Calculated properties

At the r2SCAN molecular dynamics level, the Al knock-on in AlSb (aluminium antimonide) (space group F-43m, cubic) (primary knock-on atom with 4 bonds to Sb, initial kinetic energy 9.95 eV, directed along [0.27 -0.77 1], 48° from head-on with a bonded neighbor, aimed 1.1 Å wide of the Al atom 4.2 Å ahead, one 144-atom simulation at 0 K) shows a kinetic energy of the struck atom (at 3.98 fs) of 9.56 eV, a kinetic energy of the struck atom (at 5.34 fs) of 9.27 eV, a kinetic energy of the struck atom (at 8.13 fs) of 8.55 eV, a kinetic energy of the struck atom (at 11.05 fs) of 7.72 eV, a kinetic energy of the struck atom (at 17.32 fs) of 6.60 eV and a kinetic energy of the struck atom (at 23.91 fs) of 6.46 eV.

At the DD-PBE0 level, hydrogen interstitial defect in amorphous In-Sn-Zn oxide of metal composition In:Sn:Zn = 3:1:2 (remark: a learned potential made the glass; not checked against measurements; leaves out levels buried in the valence band; some of its traps are shallow in r2SCAN, and may ionise in a larger cell) shows a standard deviation over sites of the filled Kohn-Sham defect level (charge -1, as a hydroxyl beside two trapped electrons) of 0.32 eV.

At the r2SCAN-D4//ωB97X-D3(BJ) level, the product complex of the gas-phase protolysis RuHCl(CO)3 + H2 → RuH2(CO)3 + HCl (singlet) (remark: not checked against measurements) shows an enthalpy at 298 K relative to the separated reactants of 34.0 kJ/mol.

At the HSE06 level, a defect pair of a Mg dopant on a B site and a Mg dopant on a B site in hexagonal boron nitride (at the measured lattice, charge -1, spin 1/2, about C1 symmetry, nucleus: Mg with 4 N at 1.92 to 2.27 Å, part of the defect, 1.92 Å from the atom with the most spin) (remark: this charge is never the stable one; the isotropic part lacks core polarization) shows an isotropic ²⁵Mg hyperfine coupling a of 1.82 MHz and an axial ²⁵Mg hyperfine coupling b (A∥ = a + 2b) of -1.62 MHz.

At the PBE0-D3(BJ)/SMD//B3LYP-D4 level, aqueous Si-N bond scission in Si(NH2)2F-N(SiH3)2 (a cluster representing silicon nitride) by H3PO4 in the presence of H3O⁺ (with 3 extra water molecules treated explicitly, 1 mol L⁻¹ preassembled etchant, via an associative pathway) (remark: this method missed its lab check; no saddle was found, so a constrained structure stands in for it) shows a Gibbs energy of the first transition state relative to the separated reactants (Si-O forms, 25 °C) of -1.4 kJ/mol and a Gibbs energy of the third transition state relative to the separated reactants (Si-O forms, 25 °C) of -56.7 kJ/mol.

At the PBEsol level, polar orthorhombic (Pca21) HfO2 with Ba on 6.25% of the cation sites and compensating vacancies on 3.12% of the O sites ((111) film at 0% biaxial strain, one quasi-random Hf30Ba2O62 cell, uniform polarization reversal with oxygen crossing the cation planes, through Pbcm) (remark: the same calculation in r2SCAN+rVV10 missed its lab check; real films switch at far lower fields) shows an intrinsic coercive field from the path's steepest slope (forward) of 20.1 MV/cm and an intrinsic coercive field from the path's steepest slope (backward) of 17.2 MV/cm.

At the r2SCAN with semicore states level, an O atom (bonded to 2 In and 1 Ga at 1.83 to 2.10 Å) in amorphous 5:1:6 indium-gallium-zinc oxide (pristine, quenched model 5) (remark: such values missed their lab check; a learned potential made the glass) shows a quadrupole coupling C_Q of ¹⁷O of 4.53 MHz.

According to PBEsol on r2SCAN geometries, substitutional platinum on an titanium site in a-TiN (mean across local environments, one per site) (remark: not checked against measurements; a learned potential made the glass; only 1 site gave a value; sites were chosen for an easy hop of the host's atom) has a binding energy to a neighbouring Ti vacancy (positive if they attract) of 0.01 eV.

At the HSE06 level, a defect pair of a Mg dopant on an Al site and a Mg dopant on an Al site in wurtzite aluminium nitride (space group P6_3mc, hexagonal) (charge +1, spin 3/2, about C1 symmetry, nucleus: N with 3 Al at 1.86 to 1.89 Å and 1 Mg at 2.01 Å, 3.18 Å from the atom with the most spin) shows a net p spin on the atom (in its PAW sphere) of 0.149 electrons.

According to optB88-vdW//rev-vdW-DF2, the elementary step *SiBrCH3 → *SiCH3 + *Br on the Si/Ti-terminated (131) facet of TiSi2 (C54 structure, a < b < c) (remark: not checked against measurements) has a reaction energy (each species adsorbed separately) of -0.97 eV.

At the r2SCAN+rVV10 with HSE06 band edges + a hydrogenic model with r2SCAN's band mass level, Al in an interstitial position in As2Se3 (arsenic(III) selenide) (space group C2/m, monoclinic) (best-case growth conditions for incorporation, μ_Al = -2.17 eV with the elemental standard state as zero) (remark: a lower state may be missing; not checked against measurements) shows a formation energy with Fermi level at valence band top (charge 0) of 1.73 eV.

At the r2SCAN+rVV10//rev-vdW-DF2 level, the reaction Hf(CH3O)(CH3)* → Hf(CH3)* + CH3O* on Hf/N-terminated HfN(100) (remark: this method puts whole depositions too far uphill) shows a reaction energy (each species adsorbed separately) of 1.06 eV.

At the rev-vdW-DF2 level, AlHI2(ads) → AlI2(ads) + H(ads) on Al/Cu-terminated θ-CuAl2(101) (remark: this method missed its lab check) shows an activation barrier from the adsorbed reactant of 0.27 eV and an energy of the transition state relative to the gas-phase reactant of -1.49 eV.

According to DD-r2SCAN, a defect pair of substitutional Al and substitutional Se in diamond cubic elemental silicon (space group Fd-3m, cubic) (total magnetic moment 0 μB for q = +1 and 1 μB for q = 0) (remark: such values missed their lab check) has a vertical emission energy if radiative (electron capture at charge +1) of 0.24 eV, a vertical photoionization energy (electron release from charge 0) of 0.35 eV, a vertical emission energy if radiative (hole capture at charge 0) of 0.80 eV and a vertical photoionization energy (hole release from charge +1) of 0.90 eV.

At the PBEsol level, W36Si54C10 in amorphous form (melt-quench model) (remark: a learned potential made the glass) shows a shortest distance from C to the nearest C of 2.67 Å, a shortest distance from C to the nearest W of 1.94 Å, a shortest distance from C to the nearest Si of 1.83 Å, a shortest distance from W to the nearest W of 2.52 Å, a shortest distance from W to the nearest Si of 2.38 Å and a shortest distance from Si to the nearest Si of 2.28 Å.

According to RPBE on rescaled r2SCAN geometries, a self-supporting film (orientation (0001), thickness 1.16 nm) of Ti (titanium) (space group P6_3/mmc, hexagonal) (number of atomic layers N = 5) (remark: functionals differ widely on its moments) has a largest atomic magnetic moment of 0.71 μB, a lowest atomic magnetic moment (negative if opposed to the largest) of -0.71 μB and a net sum of the atomic magnetic moments (per 5-atom cell) of 0.00 μB.

According to HSE06, a defect pair of an Al dopant on a Ti site and H in an interstitial position in rutile titania (charge +1, spin 1/2, about C1 symmetry, nucleus: O with 3 Ti at 1.90 to 2.12 Å, 2.73 Å from the atom with the most spin) has an isotropic ¹⁷O hyperfine coupling a of -5.89 MHz, an axial ¹⁷O hyperfine coupling b (A∥ = a + 2b) of -5.16 MHz, a net spin on the atom (in its Voronoi cell) of 0.029 electrons, a net s spin on the atom (in its PAW sphere) of 0.001 electrons and a net p spin on the atom (in its PAW sphere) of 0.026 electrons.

At the LAK on r2SCAN geometries level, 4H-SiC (P63mc) doped with 3.8×10²⁰ cm⁻³ N (0.781% of the Si sublattice) (neutral dopant in a periodic supercell, quasi-cubic site with 4 C neighbors, undoped r2SCAN lattice parameters, C_s site symmetry, without SOC) (remark: not checked against measurements; another form is close in energy, and other methods may prefer it) shows a shift on doping of the lowest level into which the conduction band edge splits (majority spin) of -0.066 eV, a spectral weight of the lowest level into which the conduction band edge splits (majority spin) of 25 %, a shift on doping of the second-lowest level into which the conduction band edge splits (majority spin) of 0.018 eV and a spectral weight of the second-lowest level into which the conduction band edge splits (majority spin) of 65 %.

At the ωB97X-D3(BJ) level, gaseous S(NEt2)2 (name: bis(diethylamido)sulfur) shows a zero-point energy of 7.672 eV.

At the r2SCAN level, an O atom (bonded to 1 In, 1 Ga and 1 Zn; 2.56 Å from the defect) at interstitial H (charge -1; as H on metal; nearest metals Ga at 1.6 Å, Ga at 2.0 Å, Ga at 2.9 Å, In at 3.0 Å and Zn at 3.3 Å) in amorphous 1:3:6 indium-gallium-zinc oxide (remark: such values missed their lab check; a learned potential made the glass; usually not the lowest form at this charge) shows a quadrupole coupling C_Q of ¹⁷O of 5.13 MHz and a field-gradient asymmetry η of 0.42.

At the HSE06 on r2SCAN geometries level, an O atom (bonded to 3 In; 3.06 Å from the defect) at interstitial H (charge +1; as a hydroxyl; nearest metals Ga at 2.3 Å, In at 2.7 Å, In at 2.7 Å, In at 2.9 Å and In at 2.9 Å) in amorphous In-Ga-Zn oxide (In:Ga:Zn = 3:1:2) (remark: such values missed their lab check; a learned potential made the glass; includes a lasting rearrangement of the glass) shows a quadrupole coupling C_Q of ¹⁷O of 3.27 MHz.

At the ωB97X-D3(BJ) level, gaseous TaCl2F3 shows a dipole moment of 0.52 D.

At the LAK on r2SCAN geometries level, an O atom (bonded to 2 In and 1 Ga at 1.90 to 2.19 Å) in amorphous In-Ga oxide (In:Ga = 3:1) (defect-free, quenched sample 6) (remark: such values missed their lab check; a learned potential made the glass) shows a quadrupole coupling C_Q of ¹⁷O of 4.56 MHz.

According to CCSD(T)//ωB97X-D3(BJ), vapor-phase GeH2 insertion into a bond of GaF3 producing Ga(GeH2F)F2 has a reaction enthalpy at 298 K of -185.7 kJ/mol.

According to r2SCAN with half a core hole, an O atom (neighbours Zn at 1.99 Å (which has 4 O), Zn at 1.99 Å (4 O), In at 2.16 Å (5 O), In at 2.17 Å (6 O)) in amorphous In-Zn oxide (In:Zn = 1:1) (defect-free, quenched sample 6, 1 eV broadening, energy scale calibrated to ZnO's measured peak) (remark: such values missed their lab check; a learned potential made the glass) has an onset of the O K-edge absorption (where the cross-section reaches 0.25 Mb) of 531.68 eV, a centroid of the O K-edge absorption (over 528 to 548 eV) of 538.79 eV, a peak energy of the O K-edge absorption (1st of 2 peaks) of 533.7 eV and a peak energy of the O K-edge absorption (2nd of 2 peaks) of 537.6 eV.

According to r2SCAN, a Bi dopant on a Ga site in zinc-blende gallium(III) arsenide (global-minimum configuration found for each charge state) has an isotropic principal value of the elastic dipole (positive if it expands the crystal) (charge +1, Fermi level at the valence band top) of 10.2 eV.

According to ωB97M-V/SMD//B3LYP-D4, the aqueous cleavage of the Si-C bond of Si(OH)3-CH3 (a cluster model of a low-k organosilicate) by water (no further explicit waters, etchant at 1 mol/L, direct path with no adduct) (remark: this method missed its lab check) has a Gibbs energy of the reactant complex relative to the separated reactants (25 °C) of 9.1 kJ/mol, a Gibbs energy of the transition state relative to the separated reactants (Si-O forms, Si-C breaks and H transfer, 25 °C) of 210.5 kJ/mol and a Gibbs energy of the product complex relative to the separated reactants (25 °C) of -76.8 kJ/mol.

According to HSE06 on r2SCAN geometries, an O atom (bonded to 1 In and 3 Zn; 3.56 Å from the defect) at an O vacancy holding one H (charge -1; as H on metal; the missing O was bonded to 1 In and 3 Zn; nearest metals Zn at 1.6 Å, Zn at 1.9 Å, In at 2.1 Å, Zn at 2.5 Å and Zn at 3.1 Å) in amorphous In-Zn oxide (In:Zn = 1:5) (remark: such values missed their lab check; a learned potential made the glass; it may ionize in a larger cell; metals trap two of the electrons, and in HSE06 such forms are almost never as stable as charge +1; the sign means little, as η is near 1) has a quadrupole coupling C_Q of ¹⁷O of -4.13 MHz.

At the rev-vdW-DF2 level, interstitial boron in the subsurface region of stepped Rh(211) (most stable subsurface site within 2.15 Å of the surface, 1.4 B per nm²) shows a height of B above the clean surface's top atoms of -2.06 Å, a distance from B to the nearest Rh of 2.03 Å and a Bader charge of B of 0.33 e.

According to r2SCAN+rVV10, a short-circuited HfN(111)/Ga0.67Sc0.33N(0001)/HfN(111) capacitor with a wurtzite film and Hf-terminated electrodes (8 cation planes thick, ordered alloy with zigzag chains of the rarer cation, rock-salt HfN strained to fit the film, single domain, at the interface that the polarization points toward) (remark: not checked against measurements; an interface reacted) has a distance from the film's outermost cations to the electrode's first plane of 2.94 Å, a buckling of the electrode's first plane of 0.03 Å, a Bader charge of the nearer half of the electrode of 14.20 e/nm², a mean Bader charge of the film's outermost N of -1.75 e and a greatest height of the film's N beyond its outermost cations of 2.00 Å.

At the HSE06 level, a defect pair of a P dopant on a Si site and a P dopant on a Si site in zircon-type ZrSiO4 (global-minimum configuration found for each charge state) (remark: the pair may not be bound; not checked against measurements) shows a transition level above the valence band top at a hydrostatic volume change of -1.5% (0/-2) of 5.931 eV, a transition level above the valence band top at a hydrostatic volume change of +1.5% (0/-2) of 5.771 eV, a transition level above the valence band top at -2% biaxial strain in the (001) plane (0/-2) of 5.888 eV, a transition level above the valence band top at +2% biaxial strain in the (001) plane (0/-2) of 5.802 eV, a transition level above the valence band top at -1% strain under uniaxial stress along [100] in the most favourable orientation (0/-2) of 5.858 eV and a transition level above the valence band top at +1% strain under uniaxial stress along [100] in the most favourable orientation (0/-2) of 5.843 eV.

At the ωB97M-V//r2SCAN+rVV10 level, OH adsorbate on the (110) face of fluorinated rutile GeO2, 5.6 terminal F/nm² and 5.6 bridging F/nm² (coverage 0.93 × 10¹⁴ cm⁻², molecular state) (remark: not checked against measurements; depends on the slab's thickness) shows an adsorption energy (negative if bound) of -0.29 eV.